Simulation summary

1. PdNa2TeO6 in P-31c: r2SCAN ab-plane effective electron mass 2.4 mₑ, c-axis electron effective mass 3.0 mₑ
2. C6H2O2F4 in P2_1/c: r2SCAN+rVV10 effective electron mass at 22° to the a* axis 0.55 mₑ, me* along b 0.61 mₑ, me* (6° from [10−1]) 0.70 mₑ
3. InBa2SbO in P2_1/m: r2SCAN+rVV10 me* along b 0.14 mₑ, me* (23° from [10−1]) 0.17 mₑ, me* along [101] 0.97 mₑ
4. PaLiAsN in P4/nmm: r2SCAN ab-plane effective electron mass 0.64 mₑ